Computed values

When the third transition state in the aqueous cleavage of the Si-Si bond of Si(SiH3)(SnH3)(OH)-SiH3 (a cluster model of SiGeSn) by OH⁻ (3 further explicit waters, etchant at 1 mol/L, associative path; at this point: H transfer) is calculated with B3LYP-D4/C-PCM, the interatomic distance r(Si-Si) for the bond to the departing group is 3.985 Å and the magnitude of the unstable-mode frequency is 1005 1/cm.

We ran B3LYP-D4/C-PCM on the first transition state in the aqueous oxidation of the Ge-Ge bond of Ge(GeH3)F2-GeH3 (a cluster model of germanium) by H2O2 (3 further explicit waters, etchant at 1 mol/L, multistep oxidation; at this point: Ge-O forms and 2 H transfers) and found that its interatomic distance r(Ge-Ge) for the bond to the departing group is 2.442 Å, its magnitude of the unstable-mode frequency is 462 1/cm, its Ge···O distance for the bond being formed is 2.012 Å and its ∠(forming bond, bond to LG) is 99 degrees.

We ran r²SCAN on an O atom (bonded to 3 In and 2 Ga; 3.87 Å from the defect) at interstitial H (charge +1; as a hydroxyl; nearest metals In at 2.5 Å, Ga at 2.6 Å, Ga at 2.7 Å, Zn at 2.7 Å and In at 3.0 Å) in InGaZnO₄ in the amorphous phase (remark: such values missed their lab check; a learned potential made the glass; the sign means little, as η is near 1) and found that its ¹⁷O QCC (C_Q) is -2.26 MHz and its ηQ is 0.96.

We ran scalar-relativistic Hartree-Fock on a two-atom system of uncharged Cu and Os in free space (lowest-energy state found, with respect to the isolated atoms) (remark: not checked against measurements) and found that its pair potential V(r) at r = 0.35 Å is 7748.9 eV, its pair potential V(r) at r = 0.4 Å is 5232.2 eV, its pair potential V(r) at r = 0.45 Å is 3663.0 eV, its pair potential V(r) at r = 0.5 Å is 2631.8 eV, its pair potential V(r) at r = 0.6 Å is 1397.8 eV and its pair potential V(r) at r = 0.7 Å is 754.3 eV.

When the aqueous cleavage of the Si-O bond of Si(OSiH3)2(OH)-OSiH3 (a cluster model of SiO2) by water (3 further explicit waters, in pure water, associative path) is calculated with B3LYP-D4/C-PCM (remark: this method missed its lab check), the Gibbs free energy rise ΔG (25 °C, between the two barrier-defining points of ωB97M-V) is 90.4 kJ/mol.

We ran LC-ωPBE-D3(BJ)/SMD//B3LYP-D4 on H₃PO₄-induced splitting of Y(OH)₂(H₂O)-OY(OH)₂(H₂O) (Y₂O₃ model cluster) at its Y–O bond under aqueous conditions (3 additional explicit H₂O, etchant at 1 mol L⁻¹, path starting with binding of the new group at the metal center) (remark: this method missed its lab check; the change with temperature is unreliable; the metal has fewer neighbors than in many solids, so may react far more easily than its film; the metal may hold too few waters; ωB97M-V's barriers on metals are below measured ones; forms with a further bridge, which can be much lower, were left out) and found that its log10 of the Eyring rate constant per bond (s⁻¹) at 80 °C and 1 M etchant is 5.7 and its log10 of the Eyring rate constant per bond (s⁻¹) at 160 °C and 1 M etchant is 6.9.

When HBr on the (101) surface of α-cristobalite SiO₂ carrying 4.9 F atoms per nm² (molecular adsorption, coverage 0.61 nm⁻²) is calculated with r²SCAN+rVV10, the surface deformation energy is 0.01 eV, the adsorbate strain energy (distortion/interaction analysis) is 0.00 eV, the adsorbate-surface interaction energy E_int at the adsorbed geometry is -0.25 eV, the nonlocal correlation contribution to the adsorption energy (dispersion) is -0.12 eV, the ΔE_ZPE on adsorption is 0.02 eV and the highest-frequency harmonic mode of the adsorbate is 2614 1/cm.

We ran optB88-vdW//rev-vdW-DF2 on CH₃O adsorbed on Rh(111) (1.01 nm² surface supercell) and found that its integral formation energy per adsorbate at 1.0 nm⁻² coverage, vs. CH₄(g), H₂O(g) and H₂(g) is 0.76 eV, its integral formation energy per adsorbate at 3.0 nm⁻² coverage, vs. CH₄(g), H₂O(g) and H₂(g) is 0.79 eV, its integral formation energy per adsorbate at 4.0 nm⁻² coverage, vs. CH₄(g), H₂O(g) and H₂(g) is 0.80 eV, its integral formation energy per adsorbate at 5.0 nm⁻² coverage, vs. CH₄(g), H₂O(g) and H₂(g) is 0.88 eV, its integral formation energy per adsorbate at 6.0 nm⁻² coverage, vs. CH₄(g), H₂O(g) and H₂(g) is 0.90 eV and its integral formation energy per adsorbate at 7.0 nm⁻² coverage, vs. CH₄(g), H₂O(g) and H₂(g) is 0.92 eV.

When an O atom (bonded to 1 In, 1 Ga and 1 Zn; 2.86 Å from the defect) at an O vacancy holding one H (charge +1; as H on metal; the missing O was bonded to 2 Ga and 1 Zn; nearest metals Ga at 1.7 Å, Ga at 1.9 Å, Zn at 2.0 Å, In at 3.2 Å and Zn at 3.4 Å) in a-In–Ga–Zn–O with cation ratio In:Ga:Zn = 1:1:2 is calculated with HSE06 on r²SCAN geometries (remark: such values missed their lab check; a learned potential made the glass), the ¹⁷O QCC (C_Q) is 5.72 MHz.

When a two-atom system of uncharged He and Re in free space (lowest-energy electronic solution found, interaction potential in units of the bare nucleus–nucleus Coulomb energy) is calculated with scalar-relativistic r²SCAN (remark: not checked against measurements), the screening function at r = 0.35 Å is 0.110, the screening function at r = 0.4 Å is 0.0893, the screening function at r = 0.45 Å is 0.0725 and the screening function at r = 0.5 Å is 0.0590.

When the gas-phase dissociation GeF3Br → GeF3 + Br is calculated with r²SCAN-D4//ωB97X-D3(BJ) (remark: not checked against measurements), the bond dissociation energy at 0 K is 3.37 eV.

We ran r²SCAN ΔSCF on r²SCAN+rVV10 geometries on a C atom (bonded to O and Cr; one of 2 alike) of intact adsorbed Cr(CO)6 on clean RuAl(110) (coverage = 1.00/nm2) (remark: not checked against measurements; at best metastable, as a reacted form is lower) and found that its carbon 1s binding energy plus the work function of the adsorbate-free surface, relative to the 1s binding energy of carbon bonded to oxygen and chromium in Cr(CO)₆ vapor is -3.20 eV, its initial-state part of the C 1s shift (relative to C bonded to O and Cr in gaseous Cr(CO)6, after adding the adsorbate-free surface's work function) is -0.67 eV and its final-state (screening) part of the C 1s shift (relative to C bonded to O and Cr in gaseous Cr(CO)6, after adding the adsorbate-free surface's work function) is -2.53 eV.